Formula; Symmetry; Case; lab value; Theory; Calculated bandgap energy [eV]
Ge2N2O; No. 36; (010) surface plane, film thickness 11.6 Å; -; DFT (PBE); 1.91
Ge4TeSe3; -; 2D sheet; -; vdW-DF-cx; 1.03
In2GaP3; No. 1; -; -; DFT (PBEsol); 0.74
fcc ytterbium; No. 225; (001) surface plane, film thickness 16.1 Å; bulk Yb (Fm-3m): band gap = 0 eV (a metal, no gap); DFT (PBEsol); 0.00
TaWMoP3; No. 156; -; -; DFT (PBEsol); 0.00
dreyerite (bismuth vanadate); -; -; -; DFT (PBE); 2.57
K4ZnAsP; No. 160; -; -; PBE0@PBE; 2.13
Sc3InAl2N6; Cm; -; -; DFT (PBEsol); 1.15